GaAsS3 (space group Cmc21) was studied in rev-vdW-DF2, where its average volume per atom equals 21.8 Å³/atom.

Within HSE06 hybrid DFT, AgAl(AsO₄)F (space group Pnna, No. 52) is found to have a calculated VBM–CBM gap of 4.00 eV.

Within HSE06, on the structure from r2SCAN+rVV10, RbErMgBr₆ (space group P312, No. 149) is found to have a high-frequency dielectric constant (HSE06) of 2.81.

Within r2SCAN meta-GGA, tetraindium triselenide (space group Pnma, No. 62) is found to have a formation energy from the elements of -0.54 eV per atom.

Within HSE06, with r2SCAN's spin-orbit correction, CdSn₂O₅ (space group Cmcm, No. 63) (wavelength: 355, thickness: 2000, diameter: 80, bias: 5, gap: HSE06, bands: semilocal) is found to have a calculated photodiode Eg of 2.14 eV.

Within DFT (PBEsol), the (112) surface of Sc2Al5Si (space group P4/mmm) is found to have a WF of 4.31 eV.

Within the Bethe-Salpeter equation (on r2SCAN's bands, from G0W0's gap), KCa₃GaAl₂Ge₃O₁₄ (space group Cm, No. 8) is found to have a calculated energy of the lowest optically active exciton (with Eg from G0W0) of 5.77 eV.

Ba₃Zr₂O₇ (space group I4/mmm, No. 139) was studied in r2SCAN meta-GGA, where its net magnetization equals 0.00 μ_B/atom.

Within r2SCAN meta-GGA, Li₂Cd₃GeTe₃Se₃ (001) (space group P1, No. 1) is found to have a surface energy per unit area of 0.27 J/m².

HfGeAs (space group P4/nmm, No. 129) was studied in r2SCAN meta-GGA, where its formation energy from the elements equals -0.71 eV per atom.

VO(SO4) (space group C2) was studied in r2SCAN+U (remark: the magnetic order is undecided), where its net magnetization equals 0.14 μ_B/atom.

Within r2SCAN+U, Cu₂Ta₃NbO₁₁ (space group Cc, No. 9) is found to have a calculated direct gap Eg^dir of 2.07 eV.

Ba₂Ta₂O₇ (space group Cmcm, No. 63) was studied in r2SCAN, of the electrons alone, at long wavelengths, where its birefringence equals 0.117 and its refractive index n equals 2.078.

RaNiO(O2) (space group Cmc21) was studied in r2SCAN+U, where its calculated density equals 6.53 g/cm3 and its E_compound − E_competing phases equals 338 meV atom⁻¹.

clinometaborite (metaboric acid) was studied in r2SCAN meta-GGA, where its εs equals 4.2. Measurements on it find a static permittivity of 4.21 (II, ceramic, microwave frequency, cold sintered, 94.5% dense).

Within r2SCAN+rVV10, PbCdSiS₄ (space group Pnma, No. 62) is found to have a calculated density of 4.68 g/cm3, an E_compound − E_competing phases of 13 meV atom⁻¹ and a cohesion energy of 3.84 eV per atom.

2H-WSe2 (space group P63/mmc) was studied in an optimally tuned hybrid (PBE-based, with a spin-orbit correction), where its calculated smallest vertical gap minus fundamental gap at the optimally tuned hybrid level equals 0.31 eV.

Within r2SCAN meta-GGA, Cd₄Si₂O₇F₂ (space group P2₁/c, No. 14) is found to have a modulus of rigidity (G) of 38 GPa and an elastic modulus of 102 GPa.

Within r2SCAN+rVV10, ordered Ba₀.₅Sr₀.₅MgZnP₂ (space group P2₁/m, No. 11) is found to have a calculated density of 3.99 g/cm3, an E_compound − E_competing phases of 51 meV atom⁻¹ and a cohesion energy of 3.49 eV per atom.

LiAg₂SbSeS₃ (space group Pc, No. 7) was studied in DD-r2SCANH with spin-orbit coupling, where its offset of the lowest direct gap above the band gap computed with DD-r²SCANH equals 0.00 eV.

Within r2SCAN+U, VO2F (space group Cmm2) is found to have a calculated VBM–CBM gap of 1.62 eV.

Within HSE06 hybrid DFT, CuGaCl₄ (space group P4̄2c, No. 112) is found to have a calculated direct gap Eg^dir of 3.86 eV and a calculated band gap including spin-orbit coupling of 3.77 eV.

bismuth nickelate (space group P1̄, No. 2) was studied in derived from displacements and Berry phases for the dielectric response (r2SCAN+U), where its mean infrared-active phonon frequency equals 149 1/cm.

Within r2SCAN meta-GGA, Mg₃Ti₃O₂N₄ (space group P3̄m1, No. 164) is found to have a reflectivity difference ΔR between polarisations at λ = 633 nm of 34 points, a ⟨ε2^inter⟩ (λ = 800–2500 nm) of 13.5, an average C_abs/V of a small sphere in water (λ = 700–1350 nm) of 20.8 μm² per μm³ and an average C_abs/V of a small sphere in water (λ = 400–700 nm) of 14.3 μm² per μm³.